{"formula": "Fe at the Σ19 (116)[1-10] symmetric tilt grain boundary in bcc Mo", "case": "1 solute atom per 0.61 nm²", "xc": "r²SCAN", "remark": "only its sign was checked against measurements", "Δ(2γ_int) per solute atom in the Rice-Wang model, solute in the as-cleaved position (negative = embrittling) [eV]": 0.09, "areal change in separation energy caused by the solute, with no solute rearrangement to other sites on the fracture surface [J/m^2]": 0.02}
{"formula": "V at the Σ5 (310)[001] symmetric tilt grain boundary in fcc Cu", "case": "one solute atom per 0.81 nm²", "xc": "r²SCAN", "remark": "only its sign was checked against measurements", "Δ(2γ_int) per solute atom in the Rice-Wang model, solute in the as-cleaved position (negative = embrittling) [eV]": 0.73, "areal change in separation energy caused by the solute, with no solute rearrangement to other sites on the fracture surface [J/m^2]": 0.14}